DFT results

The reaction SiH2Cl2 → SiH2Cl* + Cl* (dissociative adsorption) on bare Si(100)-p(2×2) with buckled dimers (1.18 nm² surface cell) was studied in r2SCAN+rVV10, where its change in the slab's outward dipole per supercell on going from the initial surface to the saddle point equals -0.02 e Å, its q_Hirshfeld(reacting Cl) at the TS equals 0.05 e and its change in the cell's outward dipole with the products adsorbed, from the surface before the step equals -0.05 e Å.
Within r2SCAN+rVV10, the reaction O-H* + Ge(OMe)4 → O-Ge(OMe)3* + MeOH (first ligand exchange) on hydroxylated α-Al2O3(0001) with 15.3 bridging OH per nm² (1.37 nm² surface cell) is found to have a net change over the step in the simulation cell's out-of-plane dipole (positive outwards, initial surface to final surface, any gas-phase product removed) of 0.13 e Å.
Within r2SCAN+rVV10, the etch step (*Ge)GeH2(OH) → *GeH + GeH(OH)(g) (GeH(OH) leaving) on H-terminated Ge(111) (one H per surface Ge atom) (1.25 nm² supercell) is found to have a μ_⊥(TS) − μ_⊥(initial surface) per cell, positive toward the vacuum of 0.35 e Å, a Hirshfeld partial charge on the reacting hydrogen in the transition state of -0.03 e and a change in perpendicular dipole moment per cell from the starting surface to the end of the step (positive towards the vacuum, any evolved gas removed) of 0.14 e Å.
The etch step (*O)SiF3 + HF(g) + NH3(g) → *OH + NH3(g) + SiF4(g) (HF breaking the last Si-O back bond, with NH3 as the proton's relay; once the site has reacted with 2 HF) on amorphous SiO2 with 4.1 F per nm² (at the Si that starts bonded to F at 1.56, F at 1.57, F at 1.57 and O at 1.60 Å, whose 1.60 Å bond breaks, 1.45 nm² cell) was studied in r2SCAN+rVV10 (remark: one patch of a glass that a learned potential made; one site of one small amorphous model; the surface is metastable, as it has a lower form), where its change in perpendicular dipole moment per cell from the starting surface to the end of the step (positive towards the vacuum, any evolved gas removed) equals 0.17 e Å.
Within r2SCAN+rVV10, the reaction Si-N-H* + TaCl5 → Si-N-TaCl4* + HCl (next cycle's ligand exchange; following N-H* + SiCl4 → N-SiCl3* + HCl and then N-SiCl3* + NH3 → N-SiCl2(NH2)* + HCl and then N-SiCl2(NH2)* + NH3 → N-SiCl(NH2)2* + HCl and then N-SiCl(NH2)2* + NH3 → N-Si(NH2)3* + HCl; the grafted Si is bonded to one NH of the surface) on β-Si3N4(0001) with 6.0 NH2 and 6.0 NH per nm² (1.50 nm² cell) is found to have a net change over the step in the simulation cell's out-of-plane dipole (positive outwards, initial surface to final surface, any gas-phase product removed) of -1.08 e Å.
Within r2SCAN+rVV10, the reaction SnCl2(g) → SnCl2* (addition to dangling bonds; the Sn atom bridges the two sites) at the two atoms of one dimer (bare Ge and bare Ge) on (2×1)-reconstructed Si(001) slab with the remaining surface sites capped by Cl atoms (2.36 nm² surface cell) is found to have a change in the cell's outward dipole with the products adsorbed, from the surface before the step of -0.23 e Å.
Within r2SCAN+rVV10, the reaction BH2* → BH* + H* (decomposition of an adsorbed fragment; the group's H moves to a surface C atom that is two bonds from its site) at two neighbouring top atoms (C-BH2 and bare C) on diamond(111) otherwise covered with H (0.88 nm² surface cell) is found to have a change in the slab's outward dipole per supercell on going from the initial surface to the saddle point of -0.04 e Å and a change in the cell's outward dipole with the products adsorbed, from the surface before the step of 0.01 e Å.